{"formula": "ordered Cd0.4Hg0.6Se0.4Te0.6", "sg": "Imm2, #44", "xc": "Stillinger-Weber (force field)", "Hill shear modulus [GPa]": 18.65, "Hill Young's modulus EH [GPa]": 49.28, "Poisson's ratio (Voigt–Reuss–Hill average)": 0.321, "vL (polycrystal) [km/s]": 3.127, "transverse acoustic velocity vT in polycrystalline form [km/s]": 1.605, "elastic-constant Debye temperature TD [K]": 169.7}
{"formula": "In2GaAl3P3As3", "sg": "Cm, #8", "xc": "PET-OMAD-S+D3(BJ) (machine-learned potential)", "Hill shear modulus [GPa]": 33.80, "Hill Young's modulus EH [GPa]": 87.86, "highest zone-center phonon frequency of the computed cell [cm^-1]": 428.0, "GaAlPAs–InAlPAs mixing energy (R3m endmembers as reference) [meV/atom]": -3.762, "Poisson's ratio (Voigt–Reuss–Hill average)": 0.300, "Vickers hardness predicted by an empirical model [GPa]": 5.104}